First-principles data

When the reaction Ti(CH3)2Cp2(g) + 31/3 SiH2Cl2(g) → TiSi2(s) + 25/3 SiCl2(g) + 6 C2H4(g) + 13/3 H2(g) + 4 HCl(g) is calculated with rev-vdW-DF2 (remark: this method missed its lab check, putting depositions too far uphill), the ΔE_rxn (electronic) is 15.37 eV, the free energy of reaction, ΔGr, at 200 °C and a partial pressure of 1 bar for each gas is 7.01 eV, the free energy of reaction, ΔGr, at 300 °C and a partial pressure of 1 bar for each gas is 5.35 eV and the free energy of reaction, ΔGr, at 400 °C and a partial pressure of 1 bar for each gas is 3.69 eV.

When the reaction Co(acac)2(g) + 3 HCHO(g) → Co(s) + 3 C2H2(g) + 7 CO(g) + 7 H2(g) (acac: acetylacetonate) is calculated with r²SCAN+rVV10//rev-vdW-DF2 (remark: this method missed its lab check, putting depositions too far uphill), the ΔE_rxn (electronic) is 16.02 eV, the free energy of reaction, ΔGr, at 200 °C and a partial pressure of 1 bar for each gas is 5.26 eV, the free energy of reaction, ΔGr, at 300 °C and a partial pressure of 1 bar for each gas is 3.41 eV and the free energy of reaction, ΔGr, at 400 °C and a partial pressure of 1 bar for each gas is 1.56 eV.

We ran optB88-vdW//rev-vdW-DF2 on conversion of one Ni(CH2CHCH2)2(g) with 6 O2(g) to Ni(s), releasing 6 CO2(g) and 5 H2(g) (remark: this method missed its lab check, putting depositions too far uphill) and found that its ΔE_rxn (electronic) is -24.65 eV, its free energy of reaction, ΔGr, at 200 °C and a partial pressure of 1 bar for each gas is -27.28 eV, its free energy of reaction, ΔGr, at 300 °C and a partial pressure of 1 bar for each gas is -27.69 eV and its free energy of reaction, ΔGr, at 400 °C and a partial pressure of 1 bar for each gas is -28.11 eV.

When the reaction MoCp2Cl2(g) + 2 Al(CH3)3(g) → Mo(s) + 2 Al(CH3)2Cl(g) + 2 CpH(g) + 1/2 CH3CCH(g) + 1/2 CH4(g) is calculated with rev-vdW-DF2 (remark: this method missed its lab check, putting depositions too far uphill), the ΔE_rxn (electronic) is -0.11 eV, the free energy of reaction, ΔGr, at 200 °C and a partial pressure of 1 bar for each gas is -1.73 eV, the free energy of reaction, ΔGr, at 300 °C and a partial pressure of 1 bar for each gas is -2.04 eV and the free energy of reaction, ΔGr, at 400 °C and a partial pressure of 1 bar for each gas is -2.35 eV.

When the gas–solid reaction 3 MoBr4(g) + 13 SiCl4(g) + 8 H2(g) → Mo3Si(s) + 12 SiBrCl3(g) + 16 HCl(g) is calculated with rev-vdW-DF2 (remark: this method missed its lab check, putting depositions too far uphill), the ΔE_rxn (electronic) is 4.76 eV, the free energy of reaction, ΔGr, at 200 °C and a partial pressure of 1 bar for each gas is 1.50 eV, the free energy of reaction, ΔGr, at 300 °C and a partial pressure of 1 bar for each gas is 0.81 eV and the free energy of reaction, ΔGr, at 400 °C and a partial pressure of 1 bar for each gas is 0.12 eV.

When the W(CH3)6/N2O process for W, W(CH3)6(g) + 12 N2O(g) → W(s) + 6 CO2(g) + 9 H2(g) + 12 N2(g) is calculated with rev-vdW-DF2 (remark: this method missed its lab check, putting depositions too far uphill), the ΔE_rxn (electronic) is -27.76 eV, the free energy of reaction, ΔGr, at 200 °C and a partial pressure of 1 bar for each gas is -38.40 eV, the free energy of reaction, ΔGr, at 300 °C and a partial pressure of 1 bar for each gas is -40.20 eV and the free energy of reaction, ΔGr, at 400 °C and a partial pressure of 1 bar for each gas is -42.04 eV.

When the reaction Pt(acac)2(g) + 3 HCHO(g) → Pt(s) + 3 C2H4(g) + 7 CO(g) + 4 H2(g) (acac: acetylacetonate) is calculated with optB88-vdW//rev-vdW-DF2 (remark: this method missed its lab check, putting depositions too far uphill), the ΔE_rxn (electronic) is 6.67 eV, the free energy of reaction, ΔGr, at 200 °C and a partial pressure of 1 bar for each gas is -1.57 eV, the free energy of reaction, ΔGr, at 300 °C and a partial pressure of 1 bar for each gas is -3.02 eV and the free energy of reaction, ΔGr, at 400 °C and a partial pressure of 1 bar for each gas is -4.47 eV.

We ran r²SCAN+rVV10//rev-vdW-DF2 on the reaction CoCp(CO)2(g) + 2 SiH2Cl2(g) → CoSi2(s) + 5/2 C2H2(g) + 2 CO(g) + 4 HCl(g) (remark: this method missed its lab check, putting depositions too far uphill) and found that its ΔE_rxn (electronic) is 8.90 eV, its free energy of reaction, ΔGr, at 200 °C and a partial pressure of 1 bar for each gas is 4.78 eV, its free energy of reaction, ΔGr, at 300 °C and a partial pressure of 1 bar for each gas is 4.01 eV and its free energy of reaction, ΔGr, at 400 °C and a partial pressure of 1 bar for each gas is 3.23 eV.

When the reaction Ni(iPr-dad)2(g) + SiH3Cl(g) → NiSi(s) + 2 iPr-dad(g) + H2(g) + HCl(g) (iPr-dad: 1,4-diisopropyl-1,4-diazabutadiene) is calculated with RPBE//rev-vdW-DF2 (remark: this method missed its lab check, putting depositions too far uphill), the ΔE_rxn (electronic) is -0.56 eV, the free energy of reaction, ΔGr, at 200 °C and a partial pressure of 1 bar for each gas is -2.23 eV, the free energy of reaction, ΔGr, at 300 °C and a partial pressure of 1 bar for each gas is -2.55 eV and the free energy of reaction, ΔGr, at 400 °C and a partial pressure of 1 bar for each gas is -2.88 eV.

We ran RPBE//rev-vdW-DF2 on the reaction 1/2 [RhCl(CO)2]2(g) + 1/2 H2O(g) → Rh(s) + 1/2 CO2(g) + 3/2 CO(g) + HCl(g) (remark: this method missed its lab check, putting depositions too far uphill) and found that its ΔE_rxn (electronic) is 1.35 eV, its free energy of reaction, ΔGr, at 200 °C and a partial pressure of 1 bar for each gas is -0.07 eV, its free energy of reaction, ΔGr, at 300 °C and a partial pressure of 1 bar for each gas is -0.33 eV and its free energy of reaction, ΔGr, at 400 °C and a partial pressure of 1 bar for each gas is -0.59 eV.

We ran optB88-vdW//rev-vdW-DF2 on the reaction Ir(hfac)(CO)2(g) + (CH3)2NNH2(g) → Ir(s) + 2 CF3CHO(g) + CH3NCH2(g) + HCN(g) + 2 CO(g) + 1/2 H2(g) (hfac: hexafluoroacetylacetonate) (remark: this method missed its lab check, putting depositions too far uphill) and found that its ΔE_rxn (electronic) is 3.77 eV, its free energy of reaction, ΔGr, at 200 °C and a partial pressure of 1 bar for each gas is -0.32 eV, its free energy of reaction, ΔGr, at 300 °C and a partial pressure of 1 bar for each gas is -1.06 eV and its free energy of reaction, ΔGr, at 400 °C and a partial pressure of 1 bar for each gas is -1.80 eV.

When the reaction 3 Al(C2H5)3(g) + Ni(CH2CHCH2)2(g) → NiAl(s) + 2 Al(CH2CHCH2)(C2H5)2(g) + 5 C2H4(g) + 5/2 H2(g) is calculated with r²SCAN+rVV10//rev-vdW-DF2 (remark: this method missed its lab check, putting depositions too far uphill), the ΔE_rxn (electronic) is 2.61 eV, the free energy of reaction, ΔGr, at 200 °C and a partial pressure of 1 bar for each gas is -1.35 eV, the free energy of reaction, ΔGr, at 300 °C and a partial pressure of 1 bar for each gas is -2.05 eV and the free energy of reaction, ΔGr, at 400 °C and a partial pressure of 1 bar for each gas is -2.73 eV.